Simulation summary

Within r2SCAN+rVV10, TlBiCl4 (space group C2/c) is found to have a hole mass (at 3° from the normal to the ab plane) of 1.1 m_e, a hole mass (along b) of 1.6 m_e and a hole mass (at 3° from a) of 5.7 m_e.
Within r2SCAN+rVV10, K2Na2NpS4 (space group C2/m) is found to have a hole mass (along b) of 2.2 m_e, a hole mass (at 12° from the normal to the ab plane) of 20 m_e and a hole mass (at 12° from a) of 40 m_e.
PdBrCl3 (space group P1) was studied in r2SCAN+rVV10, where its hole mass (along [011]) equals 2.0 m_e, its hole mass (at 5° from the normal to the bc plane) equals 6.7 m_e and its hole mass (at 9° from [01−1]) equals 33 m_e.
K2HgSnSe4 (space group I-42m) was studied in r2SCAN+rVV10, where its hole mass (in the ab plane) equals 1.1 m_e and its hole mass (along c) equals 1.5 m_e.